Calculated properties

Ru at the Σ11 (332)[1-10] symmetric tilt grain boundary of fcc Cu, one solute atom per 1.20 nm² by RPBE (remark: the same calculation in r2SCAN missed its lab check) -> E$_{seg}$,min (from a bulk Cu substitutional site, negative if bound) 0.02 eV